According to RPBE on r2SCAN geometries, gold incorporated on the ruthenium sublattice (AuRu) in RuTi (Pm-3m, cubic) (chemical potentials bounded by the elemental phases or spontaneous vacancy formation, competing compounds not considered) (remark: not checked against measurements) has a solution energy of Au under Ru-rich conditions, relative to bulk Au of 1.54 eV and a solution energy of Au under Ti-rich conditions, relative to bulk Au of 0.06 eV.